Calculated properties

| compound | space group | system | method | strain energy [meV per atom] | mean in-plane normal stress in the tension-positive convention [GPa] |
|---|---|---|---|---|---|
| MgIn2SnAs4 | I-42m | +1.5% biaxial strain in the (001) plane | PBEsol | 2.492 | 0.928 |